According to r2SCAN, the 121Sb Mössbauer spectrum of Ce2SbO2 in I4/mmm has a δIS (Sb, rel. to InSb) of 0.43 mm/s, a quadrupole coupling eQV_zz at the Sb site of 6.91 mm/s, an EFG Vzz (Sb) of -15.8 ×10²¹ V/m² and a ηQ(Sb) of 0.90.
According to r2SCAN, the 121Sb Mössbauer parameters of NdSbO4 in P2_1/c has a δIS (Sb, rel. to InSb) of 8.09 mm/s, a quadrupole coupling eQV_zz at the Sb site of -3.09 mm/s, an EFG Vzz (Sb) of 7.04 ×10²¹ V/m² and a ηQ(Sb) of 0.21.